Calculated properties

a-InGaZnO4 at a low density of 4.75 g/cm³, O atom (bonded to 1 In and 2 Ga; 2.60 Å from the defect) at an O vacancy holding one H (charge +1; as H on metal; the missing O was bonded to 1 In and 2 Ga; nearest metals In at 2.0 Å, Ga at 2.7 Å, Ga at 2.9 Å, Zn at 3.2 Å and Zn at 3.3 Å)
functional: HSE06 on r²SCAN geometries
remark: such values missed their lab check; a learned potential made the glass; includes a lasting rearrangement of the glass
¹⁷O quadrupolar coupling constant C_Q: 5.76 MHz